Calculated properties

## amorphous InGaZnO<sub>4</sub>, O atom (of a hydroxyl; neighbours Zn at 2.09 Å (which has 5 O), In at 2.18 Å (6 O), Zn at 2.28 Å (4 O); H at 0.972 Å; 0.97 Å from the defect) at interstitial H (charge -1; as a hydroxyl; nearest metals Zn at 2.6 Å, Zn at 2.7 Å, In at 2.7 Å, Ga at 3.1 Å and Ga at 3.3 Å)
r2SCAN ΔSCF results
remark: a learned potential made the glass; metals trap two of the electrons, and in HSE06 such forms are almost never as stable as charge +1; includes a lasting rearrangement of the glass; without the cell's charged background, about 0.2 eV higher per unit of positive charge
O 1s core-level binding energy shift relative to the O average in the defect-free film: 1.52 eV